{"compound": "gaseous Ir(MeCp)2", "system": "name: bis(methylcyclopentadienyl)iridium", "method": "PBE0-D3(BJ)//ωB97X-D3(BJ)", "remark": "not checked against measurements", "first vertical ionization energy [eV]": 4.39, "adiabatic ionisation energy [eV]": 3.80, "AEA [eV]": 0.37, "vertical detachment energy of the anion [eV]": 1.23}
{"compound": "cyclo[C(CHC)CCCHCH]* → CCHCHC(C)CHC* on Ir(111)", "method": "harmonic transition-state theory on r2SCAN+rVV10//rev-vdW-DF2", "remark": "the same calculation in rev-vdW-DF2 missed its lab check on barriers; the saddle has no imaginary mode on a rigid slab; DFT didn't follow the whole path", "decadic logarithm of the forward rate coefficient in s⁻¹ at 200 °C": 11.7, "decadic logarithm of the forward rate coefficient in s⁻¹ at 300 °C": 11.9, "decadic logarithm of the forward rate coefficient in s⁻¹ at 400 °C": 12.1, "decadic logarithm of the backward rate coefficient in s⁻¹ at 300 °C": 2.2}
{"compound": "reaction Ru(C6H6)(chd)* → Ru(cyclo[CH2CHCHCHCHCH])(C6H6)* + H* on Ru(0001) precovered with 5.0 O per nm²", "system": "1.59 nm² cell, chd: 1,3-cyclohexadiene", "method": "harmonic transition-state theory on RPBE//rev-vdW-DF2", "remark": "may be too fast, as any rise to the separated fragments isn't counted; the reactant is unbound in this method, so this means little", "decadic logarithm of the forward rate coefficient in s⁻¹ at 200 °C": 2.4, "decadic logarithm of the forward rate coefficient in s⁻¹ at 300 °C": 4.2, "decadic logarithm of the forward rate coefficient in s⁻¹ at 400 °C": 5.5}
{"compound": "reaction CN* → C* + N* on Si-terminated TiSi(210) (axes b < c < a)", "method": "harmonic transition-state theory on RPBE//rev-vdW-DF2", "decadic logarithm of the forward rate coefficient in s⁻¹ at 200 °C": -3.3, "decadic logarithm of the forward rate coefficient in s⁻¹ at 300 °C": -0.4, "decadic logarithm of the forward rate coefficient in s⁻¹ at 400 °C": 1.6}